DFT results

Task: estimate the r2SCAN result for D022 VAl3 in I4/mmm (+2% biaxial strain in the (001) plane).
Answer: a-axis length 3.819 Å, c-axis lattice parameter 8.179 Å, density 3.672 g/cm^3, mean nearest-neighbor separation 2.700 Å, smallest first-neighbour distance of vanadium 2.700 Å and maximum first-shell V–neighbour separation r_max 2.798 Å
In the lab, unstrained VAl3 (D022, I4/mmm) shows a = 3.78, c = 8.321 Å.